DFT results

Q: What does r2SCAN meta-GGA give for an orthorhombic CaAuIn(100) slab (space group Pnma) (film thickness 7.3 Å)?
A: The mean NN distance is 2.885 Å, the slab thickness between the outermost nuclei is 6.430 Å and the minimum atomic pair distance r_min is 2.770 Å.

Task: estimate the r2SCAN meta-GGA result for monoclinic CaAl2O4 (space group P2_1/m).
Answer: optical transition energy (median) 12.95 eV

Task: estimate the HSE06 hybrid DFT result for orthorhombic Bi2O3 (space group Pbcn).
Answer: computed band gap 2.99 eV
Experimentally, Bi2O3 (α, monoclinic, P21/c) has a band gap of 2.8 eV.

Q: What does vdW-DF-cx give for monoclinic Ir2Sb2SeS (space group P2_1) (remark: doubtful: it includes the strain energy of another functional's geometry)?
A: The IrSbSe–IrSbS mixing energy (P213 endmembers as reference) is 11.83 meV/atom.

Task: estimate the HSE06 hybrid DFT result for a Ge atom occupying a Si lattice site in tetragonal HfRu2Si2 (space group I4/mmm) (1/10 substitution).
Answer: electronic DOS in a window of about ±0.4 eV centered on the Fermi energy 0.261 states/eV per atom

Task: estimate the rVV10 result for monoclinic In3Se2S (space group C2/m).
Answer: computed maximum gap around the Fermi energy 0.760 eV and computed occupied-unoccupied gap 0.760 eV

Q: What does vdW-DF2 give for rhombohedral CoNi2Zn (space group R-3m)?
A: The magnetization M is 0.52 μB per atom.

Task: estimate the r2SCAN+D3(BJ) result for a Se atom occupying a Ga lattice site in spinel ZnGa2O4 (1/8 substitution).
Answer: net spin magnetic moment per cell 1 μ_B and largest local magnetic moment (spin contribution) 0.352 μ_B

Task: estimate the DFT (PBEsol) result for a neutral F vacancy (3-fold site) in orthorhombic Sr2CuF6 (space group Cmce) (36-atom supercell).
Answer: avg. 1NN radial relaxation around the defect (+ outward, − inward) 0.008 Å and maximum host-atom displacement 0.275 Å

Q: What does HSE06 hybrid DFT give for a monoclinic Hf5C4N(100) slab (space group C2/m) (film thickness 4.7 Å)?
A: The electronic DOS in a window of about ±0.2 eV centered on the Fermi energy is 0.613 states/eV per atom.

Q: What does PBEsol+DMFT give for an isolated sheet of monoclinic RuSe2 (space group C2/m) (3 layers thick)?
A: The largest screened d-shell local moment in the paramagnetic phase is 0.073 μ_B and the largest unscreened (instantaneous) d-shell local moment is 1.487 μ_B.

Task: estimate the DFT (PBEsol) result for an isolated sheet of CoTeI.
Answer: electron work function 5.01 eV